transition-state theory on optB88-vdW//r²SCAN+rVV10 run on amorphous HfO2 surface bearing 6.7 OH groups per nm², reaction O-[C4H12NSi]* + Hf(NEtMe)4 → O-Hf(NEtMe)3* + [C4H12NSi]NEtMe (Hf(NEtMe)4 = tetrakis(ethylmethylamido)hafnium) at a full inhibitor layer of bis(dimethylamino)dimethylsilane (bound by SiMe2(NMe2)2 + H* → SiC4H12N* + C2H7N; 1.7 per nm²), less one molecule per cell,, A = 1.19 nm², P = 10 Pa (remark: not checked against measurements; crowded by its periodic images; from a constrained structure, not a true saddle; one patch of a glass that a learned potential made; with estimated vibrations) finished: log10 of the rate constant of the reaction from the adsorbed state in s⁻¹ (250 °C) = -4.6
hybrid DFT (HSE06) run on near-interfacial V_O in an amorphous HfO2/InGaZnO4 bilayer, both layers amorphous, 0.0 Å from interface 1 in a-HfO2, coordinated by 2 Hf, 1 In and 1 Zn (remark: one site in one model; this method missed its lab check) finished: isotropic In-115 hyperfine coupling of the atom with the most spin (charge state +1) = 8709.6 MHz
rev-vdW-DF2 run on decomposition of chemisorbed or physisorbed Ti(NH)Br3 to surface-bound Ti(NH)Br2 and Br on N/Ti-terminated TiN(100) (remark: this method missed its lab check) finished: activation barrier from the adsorbed reactant = 0.65 eV
RPBE//r²SCAN+rVV10 run on bare α-Al2O3(0001), reaction Al* + 3 H(Me2amd)(g) → Al vacancy holding 3 H + Al(Me2amd)3(g) (Me2amd = N,N'-dimethylacetamidinate) at a top Al atom (originally bonded to 3 O), 1.37 nm² cell (remark: r2SCAN+rVV10 missed its lab check on which materials etch) finished: overall reaction energy per atom removed = -0.30 eV
hybrid DFT (HSE06) run on substitutional F_O in the Ti3AlC(001)-electrode/a-HfO2/Ti3AlC(001)-electrode stack, 1.8 Å from the outermost atomic plane of the electrode at interface 1, coordinated by 1 Al and 2 Hf, 7.2×10¹³ cm⁻² (remark: one site in one model; run without spin) finished: number of Bader electrons that the electrode gains from the defect = 0.28, Bader charge of the F atom = -0.95 e
RPBE run on tetragonal tantalum trialuminide (TaAl3) (I4/mmm), D022 structure, in shear on (010) along [100], other stresses relaxed (remark: not checked against measurements) finished: engineering shear strain at the peak stress = 24.5 %
DFT (r2SCAN) run on amorphous InGaZnO4, In atom (bonded to 6 O; 3.98 Å from the defect) at an O vacancy holding one H (charge -1; as H on metal; the missing O was bonded to 3 In and 1 Ga; nearest metals Ga at 1.5 Å, Zn at 1.9 Å, Ga at 2.2 Å, Zn at 3.2 Å and Ga at 3.3 Å) (remark: not checked against measurements; a learned potential made the glass; metals trap two of the electrons, and in HSE06 such forms are almost never as stable as charge +1; without the cell's charged background, about 0.2 eV higher per unit of positive charge; with the core hole its sign may differ) finished: initial-state In 1s binding-energy shift (relative to its element's mean in the defect-free film) = -0.26 eV, initial-state In 1s binding-energy shift (relative to the same atom without the defect) = -0.26 eV
rev-vdW-DF2 run on ZnMe2 adsorbed on Ru(0001), with a full layer of H in fcc hollows, adsorbed as the whole molecule, 0.99 per square nanometre (remark: not checked against measurements) finished: adsorption energy (negative if bound) = -0.34 eV